Compound, Space group, Case, measured, Theory, Result
In1 N2 Sc1, "R-3m, rhombohedral", -, -, DFT (PBEsol), electron effective mass 0.69 electron masses
ZnGa4, Ccce, -, -, PET-OMat-S (machine-learned potential), elastic Debye temperature 166.2 K
Pb4 S1 Se1 Te2, "Pmm2, orthorhombic", -0.8% biaxial strain in the (010) plane, -, DFT (PBEsol), "energy relative to the unstrained cell 1.850 meV/atom; mean in-plane stress, positive in tension -1.223 GPa"
Al5 Ga1 N6, "P3m1, trigonal", -, -, GW (G0W0 from PBE), calculated smallest direct gap 4.985 eV
CdCoSe2, R3m, -, -, optB88-vdW, magnetic moment 0.57 μB per atom
Mo1 S1 Se1, "P-6m2, hexagonal", P-6m2 order with 35% unlike pairs, -, PBE+D3(BJ), formation energy -0.83 eV per atom
Ba4HfZrTi2O12, I4/mmm, "+1% biaxial strain in the (001) plane, other dimensions held", -, DFT (PBEsol), "energy relative to the unstrained cell 3.171 meV/atom; mean in-plane stress, positive in tension 3.982 GPa"
SiO2 (silicon dioxide), "Pccn, orthorhombic", -, "SiO2 (amorphous, fused silica): band gap = 9.0 eV (298 K)", DFT (PBEsol), calculated band gap 5.50 eV